DFT results

r²SCAN gives CaIr$_3$Ge$_2$ (space group P6/mmm) a volume per atom of 17.2 Å3/atom.

r²SCAN gives Tl$_2$LaBr$_5$ (space group Pnma) a volume per atom of 33.5 Å3/atom.